| Compound | Space group | System | Method | Result |
|---|---|---|---|---|
| Mn2TeI8 | C2/m, no. 12 | - | r²SCAN+U+rVV10 | mean Bader charge (Mn) 1.16 e; mean Bader charge (Te) 0.83 e; mean Bader charge (I) -0.39 e |
| FrAgPuSe3 | Cmcm | - | r²SCAN+rVV10 | mean electron effective mass 9.00 m_e |
| CaTe2 | I4/mcm, no. 140 | - | r²SCAN+rVV10 | mean Bader basin volume (Ca) 14.7 Å³; mean Bader basin volume (Te) 39.1 Å³ |
| La2GeN | Cmcm, no. 63 | - | r2SCAN meta-GGA | bulk modulus 77 GPa |
| InPb2NaCl6 | R3, no. 146 | - | r²SCAN+rVV10 | electrons per atom (filled shells, Pb 6s) 1.9; band centre from the valence band top (filled shells, Pb 6s) -6.74 eV; electrons per atom (filled shells, Pb 6p) 1.3; electrons per atom (filled shells, In 5s) 1.9; band centre from the valence band top (filled shells, In 5s) -1.91 eV; electrons per atom (filled shells, In 5p) 0.8 |
| Ni9Mn2Hf | P4/mmm, no. 123 | - | r2SCAN meta-GGA | states at Fermi level with spin-orbit coupling 0.55 per eV per atom; cohesive energy with spin-orbit coupling 4.73 eV/atom |
| Ca2Cu4SnGe3 | P-4m2 | 119Sn Mössbauer spectrum | r2SCAN meta-GGA | isomer shift against CaSnO3 or SnO2 (Sn) 1.93 mm/s; quadrupole splitting (Sn) 1.35 mm/s; field gradient Vzz (Sn) -16.3 ×10²¹ V/m²; field gradient's asymmetry (Sn) 0.00 |
| UAuRbSe2S | C2/m, no. 12 | - | r²SCAN+rVV10 | distance to the next valence band of its spin 0.02 eV |
| LuEuS2 | R-3m, no. 166 | - | HSE06 hybrid DFT | calculated band gap 0.00 eV |
| Mo2NbTa8 | C2/m, no. 12 | - | r2SCAN meta-GGA | field gradient Vzz (Nb) 1.11 ×10²¹ V/m²; field gradient's asymmetry (Nb) 0.14; quadrupole coupling size (Nb) 8.62 MHz; highest NQR line (Nb) 1.43 MHz; field gradient Vzz (Mo) -0.97 ×10²¹ V/m²; field gradient's asymmetry (Mo) 0.49 |
| AlAu6Cu5 | P2/m, no. 10 | - | r2SCAN meta-GGA | plasma frequency 7.39 eV; rms Fermi velocity 10.5 ×10⁵ m/s; resistivity times mean free path 9.79 ×10⁻¹⁶ Ω m²; lowest plasma frequency 7.32 eV; highest plasma frequency 7.46 eV; resistivity times mean free path along best axis 9.59 ×10⁻¹⁶ Ω m² |
| IrCuF6 | P-1, no. 2 | - | HSE06 hybrid DFT | sizes of the largest moments within atomic spheres (Cu) 0.84 μB; sizes of the largest moments within atomic spheres (Ir) 0.54 μB |
| TaMnB | Pmma | - | r2SCAN meta-GGA | volume 11.0 Å³/atom |
| Al7Cu5Np | Imm2, no. 44 | 237Np Mössbauer parameters | r2SCAN meta-GGA | isomer shift against NpAl2 (Np) 11 mm/s |
| C3H7NO5 | P21/c, no. 14 | - | r²SCAN+rVV10 | electrons per atom (filled shells, C 2p) 2.0; band centre from the valence band top (filled shells, C 2p) -5.44 eV; electrons per atom (filled shells, H 1s) 0.5; band centre from the valence band top (filled shells, H 1s) -6.65 eV; electrons per atom (filled shells, O 2p) 4.7; band centre from the valence band top (filled shells, O 2p) -3.02 eV |
| In8AuY2 | P4/mmm, no. 123 | - | r2SCAN meta-GGA | interband ε2 (0.5 eV) 124; interband ε2 (0.75 eV) 63; interband ε2 (1 eV) 42; interband ε2 (1.25 eV) 36; interband ε2 (1.5 eV) 32; interband ε2 (2 eV) 26 |
| In6Mg2Sr | Immm, no. 71 | - | r2SCAN meta-GGA | shear modulus 17.7 GPa; Young's modulus 46.4 GPa; Poisson ratio 0.31; density 5.53 g/cm³; hydrostatic bulk modulus 40.6 GPa; universal anisotropy index 0.85 |
| ZnAu2Ca3 | Pnma, no. 62 | - | r2SCAN meta-GGA | formation energy -0.66 eV/atom |
| ZnCu6MgSr2 | C2/m, no. 12 | - | r2SCAN meta-GGA | width of hyperbolic range 0.00 eV; mean interband ε2 from 800 to 2500 nm 40 |
| ScIrB4 | Pbam | - | r2SCAN meta-GGA | wavelength (dip in reflectance) 520 nm; reflectance (dip in reflectance) 40 % |
| Al2Pd3Eu | P6/mmm, no. 191 | - | r2SCAN meta-GGA | interband ε2 (3 eV) 5.3; interband ε2 (5 eV) 5.9 |
| PtPdV2 | P4/mmm, no. 123 | - | r2SCAN meta-GGA | wavelength (dip in reflectance) 680 nm; reflectance (dip in reflectance) 57 % |
| Sc3HfAl4 | Pmma | - | r2SCAN meta-GGA | sizes of spin moments (with spin-orbit coupling, Hf) 0.28 μB |
| MoFe2Si | P4/mmm, no. 123 | - | r2SCAN meta-GGA | interband ε2 (0.5 eV) 31; interband ε2 (0.75 eV) 37; interband ε2 (1 eV) 47; interband ε2 (1.25 eV) 41; interband ε2 (1.5 eV) 37; interband ε2 (2 eV) 29 |